Calculated properties

rhombohedral CoTaSi [R-3m] by HISS+SOC -> theoretical direct gap E_g,dir 0.948 eV, hole eff. mass (directional harmonic avg.) 0.618 mₑ
tetragonal MgC2 [P42/mnm], +1.6% biaxial strain in the (001) plane, other dimensions held by DD-RSH-CAM -> theoretical direct gap E_g,dir 4.995 eV, median photon energy hν for optical transitions 9.013 eV